Task: estimate the r2SCAN on HSE06 geometries result for Sc_Si in β-SiC (3C polytype, charge 0, spin 1/2, about C3v symmetry, nucleus: Si with 4 C at 1.88 to 1.89 Å, 3.3 Å from the atom with the most spin, mean of 3 alike).
Answer: Voronoi atomic spin population ρ -0.002 electrons

Q: What does DFT-HSE06 give for Ag_Si in alpha-quartz SiO2 (charge +1, spin 1, about C1 symmetry, nucleus: Ag with 4 O at 1.89 to 2.23 Å, part of the defect, 2.23 Å from the atom with the most spin) (remark: a lower, rearranged state exists; may be spin-contaminated)?
A: The Voronoi atomic spin population ρ is 0.032 electrons, the s-projected spin magnetization within the atom's PAW sphere is -0.004 electrons, the spin-up minus spin-down p occupation in the atom's PAW sphere is -0.002 electrons and the integrated d spin density inside the atomic PAW sphere is 0.043 electrons.

Task: estimate the r2SCAN on HSE06 geometries result for the Si_Al–Si_Al center in theta-Al2O3 (space group C2/m, #12) (charge -1, spin 1/2, on the Al site with 4 O at a mean 1.77 Å and the Al site with 6 O at a mean 1.93 Å, about Cs symmetry, nucleus: Si with 3 O at 1.67 to 1.70 Å and 1 Si at 2.23 Å, part of the defect and with the most spin) (remark: this charge is never the stable one).
Answer: Voronoi atomic spin population ρ 0.224 electrons

Task: estimate the r2SCAN on HSE06 geometries result for Pt on In's site in zinc-blende InP (space group F-43m) (charge +1, spin 1, about Cs symmetry, nucleus: Pt with 4 P at 2.32 to 2.36 Å, part of the defect and with the most spin) (remark: the ground state is unsure).
Answer: Voronoi atomic spin population ρ 0.561 electrons

Q: What does r2SCAN on HSE06 geometries give for the Si_Hf–Si_Hf center in ZrHfO4 (space group Pc, #7) (polar orthorhombic phase, Hf and Zr in alternate (001) planes, charge -1, spin 1/2, about C1 symmetry, nucleus: Si with 5 O at 1.71 to 1.83 Å, part of the defect, 6.45 Å from the atom with the most spin) (remark: this charge is never the stable one)?
A: The Voronoi atomic spin population ρ is 0.000 electrons.

Task: estimate the r2SCAN on HSE06 geometries result for Au_Ga in β-Ga2O3 (charge +1, spin 1/2, on the Ga site with 6 O at a mean 2.00 Å, about C1 symmetry, nucleus: O with 2 Ga at 1.87 to 2.00 Å and 1 Au at 2.00 Å, 2.0 Å from the atom with the most spin).
Answer: Voronoi atomic spin population ρ 0.031 electrons

Task: estimate the DD-PBE0 on HSE06 geometries result for F on O's site next to Hf on Zr's site in monoclinic ZrO2 (space group P21/c) (charge 0, spin 1/2, on the O site with 3 Zr at a mean 2.09 Å, about C1 symmetry, nucleus: Zr with 7 O at 2.07 to 2.26 Å, 3.39 Å from the atom with the most spin).
Answer: Voronoi atomic spin population ρ 0.036 electrons

Task: estimate the r2SCAN on HSE06 geometries result for the Mg_Ga–V_As center in zinc-blende GaAs (charge +1, spin 1/2, about C3v symmetry, nucleus: Ga with 4 As at 2.46 to 2.48 Å, 3.82 Å from the atom with the most spin, mean of 6 alike) (remark: this charge is never the stable one; not fully relaxed).
Answer: Voronoi atomic spin population ρ 0.008 electrons